Compound & Symmetry & System & Functional & Remark & Result \\
\hline
Ti$_2$TaW$_5$ intermetallic & C2/m & - & PET-OMAD-S (machine-learned potential) & - & minimum optical phonon frequency ω$_{min}$ at the Γ point (imaginary modes negative) 121.0 1/cm \\
VWPt₂ & #12 & - & r²SCAN & - & V/N 14.7 A^3/atom \\
MgYRhCu intermetallic & F-43m & - & DFT-LDA & - & calculated VBM–CBM gap 0.00 eV \\
strontium manganese carbide (SrMn$_2$C$_2$) & I4/mmm & - & GGA-PBEsol & doubtful: it relaxed to a cell whose proportions differ from the given one's by over 8% & single-crystal elastic constant C13 45.95 GPa; single-crystal elastic constant C33 173.3 GPa; single-crystal elastic constant C44 31.65 GPa; largest local spin magnetic moment μ$_{spin}$ 0.757 μ_B; VRH Poisson's ratio 0.257; aggregate compressional wave velocity V$_P$ 6.018 km s⁻¹ \\
ScZrRuCu intermetallic & P4mm & - & RPA@r2SCAN & - & formation energy -0.43 eV atom⁻¹ \\
CdN6 & C2 & -1.2% uniaxial strain along [100] & GGA-PBEsol & without LO-TO splitting & ω$_{max}$(Γ) 2173 1/cm \\
Hf$_3$GeO$_8$ & I-42m & - & GGA-PBEsol & - & minimum optical phonon frequency ω$_{min}$ at the Γ point (imaginary modes negative) 92.32 1/cm; orientation-averaged phonon thermal conductivity at 300 K 3.583 W m⁻¹ K⁻¹; κ$_{ph}$(300 K) perpendicular to the c axis 3.758 W m⁻¹ K⁻¹; phonon thermal conductivity along the c-axis at 300 K 3.233 W m⁻¹ K⁻¹; isotopically pure lattice thermal conductivity κ$_{pure}$ at 300 K, averaged over x, y and z 3.591 W m⁻¹ K⁻¹ \\
MgZn$_2$PBr$_3$ & Pm & - & optPBE-vdW & - & formation energy -1.04 eV atom⁻¹ \\
TiV$_5$Sn$_2$ intermetallic & P-4m2 & - & r²SCAN & - & formation energy -0.12 eV atom⁻¹ \\
lanthanum tantalum arsenide (LaTaAs$_2$) & R-3m & - & GGA-PBEsol & - & formation energy -0.87 eV atom⁻¹ \\
Hf$_4$InB$_2$P & P-6m2 & - & r2SCAN+D3(BJ)+SOC & - & N(E) within ~0.2 eV of E$_F$ 0.471 states/eV per atom \\
hafnium zirconium sulfide (HfZr$_2$S$_6$) & R-3 & - & optB88-vdW & - & formation energy -1.89 eV atom⁻¹ \\
In$_2$Al$_2$PSbAs$_2$ & Pm & - & HSE & - & V/N 26.3 A^3/atom \\
molybdenum carbide (Mo$_3$C$_2$) & R-3c & - & GGA-PBEsol & - & V/N 11.5 A^3/atom \\
copper zinc gallium sulfide (CuZn$_2$GaS$_4$) & I-4 & - & r²SCAN & - & ρ$_{calc}$ 4.272 g cm⁻³; average nearest-neighbor distance ⟨d$_{NN}$⟩ 2.303 Å; length of lattice vector a 5.338 Å; cell length c 10.70 Å; average distance from the Zn site to its 4 nearest neighbors 2.335 Å \\
KTlCu4Nb2S8 & Pm & - & SevenNet-0 (machine-learned potential) & - & max. Γ phonon freq. (computed cell) 419.2 1/cm \\